{"compound": "HfN2W", "space_group": "P-6m2, No. 187", "system": "(11-20)-oriented surface, thickness t = 8.8 Å", "method": "PET-MAD-S 1.6 (machine-learned potential)", "E_surf [J/m²]": 2.68}
{"compound": "Hf4IrSi8Ti2Zr", "space_group": "Pm, No. 6", "system": "Al on the Si site (site 8 of 8), 1 out of 16", "method": "r2SCAN", "average DOS within approximately ±0.4 eV of the Fermi level [states/eV per atom]": 0.394}
{"compound": "HfO8Si2Ti", "space_group": "P1, No. 1", "method": "PET-OMat-S (machine-learned potential)", "mean atomic volume [Å³/atom]": 19.7}
{"compound": "GeSi3", "space_group": "C2/m, No. 12", "system": "(001)-oriented surface, film thickness: 20.0 Å, termination: H", "method": "r2SCAN", "electron affinity χ [eV]": 3.76}
{"compound": "PtW", "space_group": "P4/mmm, No. 123", "system": "neutral Pt vacancy, 32-atom supercell, W-rich conditions", "method": "PET-MAD-S 1.6 (machine-learned potential)", "E_f [eV]": 2.92}
{"compound": "NaTl", "space_group": "Pm-3m, No. 221", "system": "(110)-oriented surface, thickness t = 16.3 Å", "method": "vdW-DF2", "average DOS within approximately ±0.2 eV of the Fermi level [states/eV per atom]": 0.547}
{"compound": "O8Si3Sn", "space_group": "Immm, No. 71", "system": "neutral Si vacancy (site 1 of 2), 36 atoms per supercell", "method": "TPSS", "net spin magnetisation per cell [μB]": 3.932, "max. atomic spin moment ms [μB]": 0.500}
{"compound": "BBi2Ga", "space_group": "P3m1, No. 156", "system": "neutral B vacancy, 36 atoms per supercell", "method": "PBE", "average outward relaxation of the first-neighbor shell around the defect [Å]": -0.128, "maximum change in position of a host atom [Å]": 0.541}
{"compound": "AlC2TaTi2", "space_group": "P6_3/mmc, No. 194", "system": "Mg on the Ti site, Mg doping level: 25%", "method": "PW91", "average DOS within approximately ±0.4 eV of the Fermi level [states/eV per atom]": 0.433}
{"compound": "HfO6SnSr2", "space_group": "I4/m, No. 87", "system": "(100)-oriented surface, thickness t = 5.8 Å", "method": "r2SCAN", "E_vac − E_VBM [eV]": 5.61}
{"compound": "MoO6W", "space_group": "Pmn2_1, No. 31", "system": "freestanding sheet, thickness 1 layer", "method": "r²SCAN+rVV10", "hole effective mass (harmonic mean over directions) [m_0]": 1.153}
{"compound": "In2GeSiO7", "space_group": "Cm", "system": "N substituting for O (site 3 of 5), 1 in 21", "method": "PBEsol", "a-axis lattice constant [Å]": 6.656, "b-axis lattice constant [Å]": 8.786, "cell parameter along the c axis [Å]": 4.867, "average distance from the dopant site to its 2 nearest neighbors [Å]": 1.726, "relative change in volume per atom [%]": 1.019}